{"formula": "ordered Ti0.25Zr0.75O2", "sg": "P2/m, no. 10", "xc": "DFT (PBEsol)", "density [g/cm³]": 5.139, "mean distance to the nearest neighbour [Å]": 2.033, "lattice constant a [Å]": 4.776, "lattice constant b [Å]": 3.179, "lattice constant c [Å]": 9.568, "β of the conventional cell [°]": 90.39}
{"formula": "GeO2", "sg": "Fm-3m", "xc": "DFT-LDA", "density [g/cm³]": 6.543, "mean distance to the nearest neighbour [Å]": 2.051, "lattice constant a [Å]": 4.736, "shortest distance from Ge to another atom [Å]": 2.051, "observed": "GeO2 (amorphous): density = 3.655 g/cm³ (initial bulk density of shock-wave sample)"}
{"formula": "GaSb3As4", "sg": "R3m", "xc": "DFT-LDA", "density [g/cm³]": 5.319, "mean distance to the nearest neighbour [Å]": 2.592, "lattice constant a [Å]": 3.891, "lattice constant c [Å]": 52.48, "mean distance from the Sb site to its 4 nearest neighbours [Å]": 2.829}
{"formula": "Sm-Pd-Zn compound SmPd2Zn2", "sg": "I4/mmm, no. 139", "xc": "DFT (PBE)", "density [g/cm³]": 8.513, "mean distance to the nearest neighbour [Å]": 2.675, "lattice constant a [Å]": 4.267, "lattice constant c [Å]": 10.58, "mean distance from the Zn site to its 5 nearest neighbours [Å]": 2.540}
{"formula": "γ-Cu3Sn", "sg": "Fm-3m", "case": "at 3 GPa", "xc": "DFT (PBE)", "density [g/cm³]": 8.970, "mean distance to the nearest neighbour [Å]": 2.650, "shortest distance from Sn to another atom [Å]": 2.650, "observed": "Cu3Sn (phase not stated) at ambient pressure: density = 8.9 g/cm³ (298 K)"}
{"formula": "Al2As2GaSb", "sg": "P3m1, no. 156", "xc": "DFT (PBE)", "density [g/cm³]": 4.239, "mean distance to the nearest neighbour [Å]": 2.517, "lattice constant a [Å]": 4.180, "lattice constant c [Å]": 10.23, "mean distance from the Sb site to its 4 nearest neighbours [Å]": 2.635}
{"formula": "BrCsF2In", "sg": "Imm2, no. 44", "xc": "DFT (PBE)", "density [g/cm³]": 4.294, "mean distance to the nearest neighbour [Å]": 2.498, "lattice constant a [Å]": 7.978, "lattice constant b [Å]": 9.468, "lattice constant c [Å]": 7.487, "mean distance from the In site to its 4 nearest neighbours [Å]": 2.471}
{"formula": "Hf", "sg": "Fm-3m", "xc": "DFT (PBE)", "density [g/cm³]": 13.15, "mean distance to the nearest neighbour [Å]": 3.171, "lattice constant a [Å]": 4.484, "mean distance from the Hf site to its 12 nearest neighbours [Å]": 3.171, "observed": "Hf (hcp, P63/mmc): density = 13.1 g/cm³ (293 K)"}